Simulation summary

Crystal & Case & Theory & Remark & lg θ_eq for molecular adsorption at 250 °C, with no reactions considered \\
\hline
amorphous Si3N4 with 4.3 NH2 and 4.3 NH per nm² & tetrakis(dimethylamido)hafnium adsorbed on a full inhibitor layer of pivalic acid (bound by tBuCOOH + NH2* → C5H9O2* + NH3; 3.4 per nm²), less one molecule per cell,, 1.16 nm² cell, gas at 10 Pa & transition-state theory on ωB97M-V//r2SCAN+rVV10 & not checked against measurements; one patch of a glass that a learned potential made; the slab has a lower form; with estimated vibrations & -8.0 \\